Calculated properties

formula  case  method  remark  result
V_Ga near the interface of SiO2 on polar GaN surfaces  3.9 Å into the GaN from interface 2, the N face, (000-1), of GaN against SiO2, at a site bonded to 4 N  HSE  one site in one model; this method missed its lab check  effective correlation energy U (charge -1) 0.46 eV
Si vacancy near the nitrided SiO2/4H-SiC interfaces on both polar faces  5.8 Å into the 4H-SiC from interface 1, the Si face, (0001), of 4H-SiC against nitrided SiO2, at a site bonded to 4 C  HSE  one site in one model; the defect moves or rebonds away from this site; includes a wider rearrangement of the stack; this method missed its lab check  effective correlation energy U (charge +1) 0.62 eV; effective correlation energy U (charge 0) 0.13 eV
N on O's site near the interface of amorphous Al2O3 on amorphous InGa3Zn2O8  0.2 Å into the amorphous InGa3Zn2O8 from interface 1, at a site bonded to 1 Al + 1 Ga + 1 Zn  HISS  one site in one model; includes a wider rearrangement of the stack; not converged with the cell's size; the same calculation in HSE06 missed its lab check  effective correlation energy U (charge +1) -0.35 eV
aluminum vacancy near the Al2O3/Al0.25Ga0.75N(0001) interface  0.8 Å into the Al0.25Ga0.75N from interface 1, the Ga face, (0001), of Al0.25Ga0.75N against Al2O3, at a site bonded to 3 N + 1 O  HSE  one site in one model; includes a wider rearrangement of the stack; not converged with the cell's size; a broken-symmetry spin state; this method missed its lab check  effective correlation energy U (charge +1) 0.83 eV; effective correlation energy U (charge 0) -1.40 eV